1. monoclinic Mo2BaTeO9(001), Ba termination above O, from the bulk band edges: HSE06 CBM depth below vacuum 2.38 eV
2. Ca4MgAu (space group F-43m), (111) surface, ending in 3 Ca over Mg3Au: r2SCAN work function φ 2.56 eV
3. rhombohedral sodium lutetium sulfide (NaLuS2) (space group R-3m, #166), (10-11)-oriented surface, a half-occupied layer of Na termination above S, from the bulk band edges: r2SCAN CBM depth below vacuum 2.62 eV
4. hexagonal strontium gallium germanide SrGaGe(10-10) (space group P63/mmc, #194), 0.5 Sr (out of 2 Sr) termination above Ga (out of GaGe), Ge (out of GaGe), 1.5 Sr (out of 2 Sr) and GaGe: r2SCAN work function φ 3.00 eV
5. tetragonal calcium rhodium germanide CaRh2Ge2(101) (space group I4/mmm, #139), a half-occupied layer of Ca termination above Rh: r2SCAN surface energy σ 1.55 J/m^2
6. monoclinic zirconium telluride Zr5Te8(001) (space group C2/m, #12), Te termination above 2 Zr: r²SCAN+rVV10 work function φ 4.41 eV
7. monoclinic vanadium tetrafluoride (VF4) (space group P21/c, #14), (20-1)-oriented surface, F termination above F, F, V and F, from the bulk band edges: HSE06 CBM depth below vacuum 6.41 eV
8. CaCu5-type Ni5Y(10-11), Ni termination above Ni and Ni: r2SCAN work function φ 4.29 eV
9. rutile tin dioxide, vacancy-mediated Sc diffusion on the Sn sublattice, q=-5: CCSD(T) embedded in RPA+ (remark: r2SCAN's barrier changed by -0.33 eV from the smaller supercell to the larger, so it may not be converged in the cell's size; The guest and the vacancy have formal charges of one sign, so they may repel, and be kept together only by the definition; r2SCAN's value in the smaller cell, where this and the later corrections are taken, differs from the larger cell's by 0.34 eV; this method missed its lab check) energy barrier for migration in three dimensions 2.66 eV
10. monoclinic lanthanum gallium oxide La4Ga2O9(20-1) (space group P21/c, #14), GaO2 termination above La4O5, from the bulk band edges: r2SCAN ionization potential (IP) 5.39 eV
11. HfGeO4 (space group I41/a), (110) surface, ending in O over O and HfGe, from the bulk band edges: HSE06 ionization potential (IP) 8.73 eV
12. monoclinic Zn2K2Si8O19(20-1) (space group C2, #5), O termination above Zn and O, from the bulk band edges: r2SCAN ionization potential (IP) 7.91 eV